According to DFT-r2SCAN, F at the coincidence interface of Ru(0001) with N-terminated TiN(111) (one solute atom per 1.01 nm², matched at 16:13 surface cells, rotated by 13.9°, TiN strained by 0.3% and 0.3%) (remark: not checked against measurements; an idealized interface, with no sites tried inside the TiN) has a ΔE_seg (free surface) for a solute moving from a bulk Ru substitutional site onto the TiN fracture surface, negative if bound of -5.77 eV.

According to harmonic transition-state theory on r²SCAN+rVV10//rev-vdW-DF2, SiH2N(CH3)2* dissociation to SiHN(CH3)2* + H* over Si-terminated HfSi(210) (lattice constants b < c < a) (remark: the same calculation in rev-vdW-DF2 missed its lab check on barriers) has a log10 of the forward rate coefficient in s⁻¹ at 200 °C of 10.3, a log10 of the forward rate coefficient in s⁻¹ at 300 °C of 10.8, a log10 of the forward rate coefficient in s⁻¹ at 400 °C of 11.2 and a log10 of the reverse rate constant in s⁻¹ at 300 °C, per site at unit coverages of 11.2.

At the PBEsol on r²SCAN+rVV10 geometries level, a shorted capacitor of polar (Pca21) Hf0.5Zr0.5O2 (111) between Rh(111) electrodes (6 cation planes thick, ordered alloy, fcc Rh strained to fit the film, abrupt single-domain model, polarization counted from cubic fluorite, with 1/2 O added and 1/2 H added for each outermost cation at its top interface, polarized away from the top interface) (remark: the same calculation in HSE06 missed its lab check) shows a Φn (P pointing away from the interface) of 2.00 eV, an n-type Schottky barrier with polarisation pointing towards the interface of 1.93 eV, a p-type Schottky barrier with polarisation pointing away from the interface of 2.04 eV and a p-type Schottky barrier with polarisation pointing towards the interface of 2.11 eV.

At the DD-PBE0 on HSE06 geometries level, Ge on Si's site next to Mg on Si's site in beta-Si3N4 (P63/m) (charge -1, spin 1/2, about Cs symmetry, nucleus: Si with 4 N at 1.72 to 1.73 Å, 1.73 Å from the atom with the most spin) (remark: the isotropic part lacks core polarization) shows an A_iso(²⁹Si) of 28.9 MHz and a ²⁹Si dipolar hyperfine coupling T (A∥ = a_iso + 2T) of 0.37 MHz.

According to DFT-HSE06, polar orthorhombic Hf0.25Zr0.75O2 (space group 29) with cation-site Ca at 6.25% and compensating O vacancies on 3.12% of the O sublattice (fully relaxed Zr23Hf7Ca2O62 supercell, one special quasi-random structure) (remark: not checked against measurements) has an average high-frequency dielectric constant ε∞ of 4.49.

According to DFT-r2SCAN, an In atom (bonded to 6 O; to 5 O without the defect; 2.70 Å from the defect) at interstitial H (charge -1; as a hydroxyl; nearest metals Zn at 2.4 Å, Zn at 2.5 Å, In at 2.7 Å, In at 3.0 Å and Zn at 3.1 Å) in amorphous In-Ga-Zn oxide (In:Ga:Zn = 5:1:3) (remark: not checked against measurements; a learned potential made the glass; it may ionize in a larger cell; metals trap two of the electrons, and in HSE06 such forms are almost never as stable as charge +1; without the cell's charged background, about 0.2 eV higher per unit of positive charge; with the core hole its sign may differ) has an initial-state indium 1s core-electron binding energy minus its mean value in the film without defects of -0.12 eV and a defect-induced initial-state shift in the In 1s binding energy of the same atom of 0.19 eV.

According to HSE06 on r²SCAN geometries, a Zn atom (bonded to 4 O; 3.60 Å from the defect) at interstitial H (charge +1; as a hydroxyl; nearest metals Zn at 2.4 Å, Zn at 2.6 Å, Ga at 2.6 Å, In at 2.8 Å and Ga at 2.8 Å) in amorphous In-Ga-Zn-O (In:Ga:Zn = 1:1:2) (remark: such values missed their lab check; a learned potential made the glass) has a ⁶⁷Zn quadrupolar coupling constant C_Q of 23.4 MHz.

According to DFT-HSE06, substitutional Pb on the Al site in corundum (Al2O3) (charge 0, spin 1/2, about C3 symmetry, nucleus: O with 4 Al at 1.81 to 2.01 Å, 4.21 Å from the atom with the most spin, mean of 3 alike) has an isotropic ¹⁷O hyperfine constant A_iso of -6.07 MHz, an anisotropic ¹⁷O hyperfine coupling constant b (A∥ = a + 2b) of -1.43 MHz, an integrated spin magnetization in the atom's Voronoi volume of 0.008 electrons, a s-orbital spin population in the atom's PAW sphere of 0.001 electrons and a p-orbital spin population in the atom's PAW sphere of 0.006 electrons.